| formula | space group | case | functional | density of states within about 0.2 eV of the Fermi level [states/eV per atom] |
|---|---|---|---|---|
| Pd8CuIn2 | - | (100) film, about 13 Å thick (on the ordered crystal's own axes) | SG4 | 0.604 |
| Rb2KAs | P63/mmc | (11-20) surface, 14.6 Å film | DFT (PBEsol) | 0.718 |